Computed values

r²SCAN gives Rh3PtAl4(110) (P4/mmm, tetragonal) (4.1 Å film) a DOS within ~0.2 eV of EF of 0.456 states/eV per atom.

rev-vdW-DF2 gives Bi substituting for Mn in MnAl12 (Im-3) (1 in 4) a DOS within ~0.4 eV of EF of 0.385 states/eV per atom.

HSE predicts that Li2Ba2BiSb (Imma, orthorhombic) has a mean bond length at the Sb site for 4-fold coordination of 2.936 Å.

GGA-PBEsol gives CuAl2Se3I(010) (Cm, monoclinic) (7.8 Å film) an ionization potential (IP) of 5.12 eV.